DFT results

## MgO [Fm-3m], Ti on Mg's site, net spin 1 μB at charge +1 and 2 μB at charge 0
DD-r2SCAN results
transition level ε(1+/0) measured from the VBM: 5.89 eV
transition level ε(1+/0) measured down from the CBM: 2.73 eV